the reaction Ru(Me-amd)* → Ru(CH3NC(CH3)NCH2)* + H* on Ru(10-11) (Me-amd: N,N'-dimethylacetamidinate) was studied in r2SCAN+rVV10//rev-vdW-DF2 (remark: the same calculation in rev-vdW-DF2 missed its lab check), where its reaction barrier measured from the adsorbed reactant equals 0.66 eV.
the bond-breaking step that turns adsorbed CH3CH(CH3)NHCCH into adsorbed CH3CH(CH3)NCCH plus hydrogen adatom on Co/Si-terminated CoSi(100) was studied in r2SCAN+rVV10//rev-vdW-DF2 (remark: the same calculation in rev-vdW-DF2 missed its lab check; the slab's lower magnetic state isn't used), where its reaction barrier measured from the adsorbed reactant equals 1.00 eV and its ETS − E(gas-phase reactant) equals -2.15 eV.
the surface reaction CH3N(CH)CH2* → CH3N(C)CH2* + H* on the Ni-terminated δ-Ni2Si(100) surface (axes b < a < c) was studied in r2SCAN+rVV10//rev-vdW-DF2 (remark: the same calculation in rev-vdW-DF2 missed its lab check), where its reaction barrier measured from the adsorbed reactant equals 0.91 eV.
Within rev-vdW-DF2, Al(CH3)F* → AlF* + CH3* on Rh(111) (remark: this method missed its lab check) is found to have a reaction barrier measured from the adsorbed reactant of 0.01 eV.
Within optB88-vdW//rev-vdW-DF2, surface decomposition of SiH2Cl2* to SiHCl2* + H* on the Si termination of NbSi2(10-12) (remark: the same calculation in rev-vdW-DF2 missed its lab check) is found to have a reaction barrier measured from the adsorbed reactant of 0.04 eV and an ETS − E(gas-phase reactant) of -0.75 eV.
Within optB88-vdW//rev-vdW-DF2, surface decomposition of CH3NHCH* to CH3NHC* + H* on the Si termination of CoSi2(111) (remark: the same calculation in rev-vdW-DF2 missed its lab check) is found to have a reaction barrier measured from the adsorbed reactant of 0.97 eV.
Within r2SCAN+rVV10//rev-vdW-DF2, the reaction SiCl3F* → SiCl2F* + Cl* on Si-terminated tetragonal MoSi2(112) (remark: the same calculation in rev-vdW-DF2 missed its lab check) is found to have a reaction barrier measured from the adsorbed reactant of 0.71 eV and an ETS − E(gas-phase reactant) of 0.31 eV.
the reaction Co(CH3N(CH3)CH2CHN(CH3)CH3)* → Co* + CH3N(CH3)CH2CHN(CH3)CH3* on Al/Co-terminated CoAl(110) was studied in optB88-vdW//rev-vdW-DF2 (remark: the same calculation in rev-vdW-DF2 missed its lab check), where its reaction barrier measured from the adsorbed reactant equals 1.38 eV.
decomposition of surface-bound Mo(cyclo-C(CHCH3)CHCHCHCHCH) to adsorbed Mo and adsorbed cyclo-C(CHCH3)CHCHCHCHCH on molybdenum (110) was studied in optB88-vdW//rev-vdW-DF2 (remark: the same calculation in rev-vdW-DF2 missed its lab check; close to its periodic image, so may depend on the cell's size), where its reaction barrier measured from the adsorbed reactant equals 0.49 eV.
Within optB88-vdW//rev-vdW-DF2, the SiH2Br(a) → SiH2(a) + Br(a) step on the C49-TiSi2(021) slab terminated by Si (bulk cell with a < c < b) (remark: the same calculation in rev-vdW-DF2 missed its lab check) is found to have a reaction barrier measured from the adsorbed reactant of 0.68 eV.
the surface reaction Ti(NH3)F2(ads) → Ti(NH2)(HF)F(ads) on TiN(100) with N/Ti termination was studied in rev-vdW-DF2 (remark: this method missed its lab check; probably too high; only an estimate, as no saddle converged), where its reaction barrier measured from the adsorbed reactant equals 2.19 eV.
the reaction Mo((CH3)3CNH)((CH3)3CN)(NH2)* → Mo((CH3)3CN)(NH2)* + (CH3)3CNH* on Mo/N-terminated β-Mo2N(001) was studied in RPBE//rev-vdW-DF2 (remark: the program warned about an electronic state), where its reaction barrier measured from the adsorbed reactant equals 0.51 eV.
cyclo[C(CH2CH3)(SiH3)CHCHCHCH]* → cyclo[C(CH2CH3)(SiH2)CHCHCHCH]* + H* on Si-terminated IrSi(011) (b < a < c) was studied in rev-vdW-DF2 (remark: this method missed its lab check; a much lower path may exist; it probably has a faster way to split; only an estimate, as no saddle converged), where its reaction barrier measured from the adsorbed reactant equals 1.40 eV and its ETS − E(gas-phase reactant) equals -0.36 eV.
dissociation of adsorbed CH into adsorbed C and H atoms on the Hf/N-terminated HfN(100) surface was studied in rev-vdW-DF2 (remark: this method missed its lab check; the program warned about an electronic state), where its reaction barrier measured from the adsorbed reactant equals 1.24 eV.
Within RPBE//rev-vdW-DF2, the reaction TaF* → Ta* + F* on N-terminated ε-TaN(10-11) is found to have a reaction barrier measured from the adsorbed reactant of 1.43 eV.
the reaction CH3CH2CH2* → CH3CH2CH* + H* on Al-terminated RuAl(100) was studied in optB88-vdW//rev-vdW-DF2 (remark: the same calculation in rev-vdW-DF2 missed its lab check), where its reaction barrier measured from the adsorbed reactant equals 1.92 eV.
Within r2SCAN+rVV10//rev-vdW-DF2, the reaction CoCp2* → Co(Cp)* + (Cp)* on Co(0001) (remark: the same calculation in rev-vdW-DF2 missed its lab check; its magnetic state may differ from rev-vdW-DF2's; it probably has a faster way to split; the saddle is mainly another motion than the bond's breaking) is found to have a reaction barrier measured from the adsorbed reactant of 0.91 eV and an ETS − E(gas-phase reactant) of -0.42 eV.
Al(CH3CH(CH2)CH3)2(acac)* → Al(CH3CH(CH2)CH3)2* + acac* on the Al/Rh-terminated RhAl(110) surface (acac: acetylacetonate) was studied in rev-vdW-DF2 (remark: this method missed its lab check; the barrier may be too low, as DFT didn't follow the whole path; DFT didn't follow the whole path), where its reaction barrier measured from the adsorbed reactant equals 1.09 eV and its ETS − E(gas-phase reactant) equals -0.70 eV.
*SiHCl3 → *SiCl3 + *H over Ni(111) was studied in RPBE//rev-vdW-DF2 (remark: the path may rise further; it probably has a faster way to split; only an estimate, as no saddle converged; further bonds break past the saddle; the reactant is unbound in this method, so this means little; the top lies below the separated reactants or products), where its reaction barrier measured from the adsorbed reactant equals -0.16 eV.
the reaction CH2NH* → CH2* + NH* on Al-terminated Al3Ta(110) was studied in rev-vdW-DF2 (remark: this method missed its lab check), where its reaction barrier measured from the adsorbed reactant equals 0.88 eV and its ETS − E(gas-phase reactant) equals -0.69 eV.
Within optB88-vdW//rev-vdW-DF2, surface decomposition of SiCl3OCH3* to SiCl2OCH3* + Cl* on the Si termination of TaSi2(10-12) (remark: the same calculation in rev-vdW-DF2 missed its lab check) is found to have a reaction barrier measured from the adsorbed reactant of 0.63 eV and an ETS − E(gas-phase reactant) of -0.01 eV.
Within optB88-vdW//rev-vdW-DF2, the reaction Mo(CH3NCH2)(N(CH3)2)3* → Mo(N(CH3)2)3* + CH3NCH2* on Si-terminated Mo3Si(110) (remark: the same calculation in rev-vdW-DF2 missed its lab check) is found to have a reaction barrier measured from the adsorbed reactant of 0.23 eV.
the reaction Ir(CH2CHCHCH2)(Cp)* → Ir(Cp)* + CH2CHCHCH2* on Ir(111) was studied in r2SCAN+rVV10//rev-vdW-DF2 (remark: the same calculation in rev-vdW-DF2 missed its lab check; only an estimate, as no saddle converged), where its reaction barrier measured from the adsorbed reactant equals 0.45 eV and its ETS − E(gas-phase reactant) equals -0.89 eV.
Within rev-vdW-DF2, decomposition of surface-bound CH2NH to CHNH* and H* on Ru/Si-terminated CsCl-type RuSi (110) (remark: this method missed its lab check) is found to have a reaction barrier measured from the adsorbed reactant of 0.66 eV and an ETS − E(gas-phase reactant) of -0.60 eV.